a-SiO₂ with an OH site density of 4.1 sites/nm², bis(cyclopentadienyl)dihydridomolybdenum adsorbed on a full inhibitor layer of bis(dimethylamino)dimethylsilane (bound by SiMe2(NMe2)2 + H* → SiC4H12N* + C2H7N; 2.1 per nm²), less one molecule per cell,, 1.45 nm² cell | HSE06-D3(BJ)//r2SCAN+rVV10 (remark: not checked against measurements; one patch of a glass that a learned potential made; the reference layer relaxed to a lower form; the slab has a lower form) | adsorption energy for molecular (undissociated) adsorption, negative if favourable -0.87 eV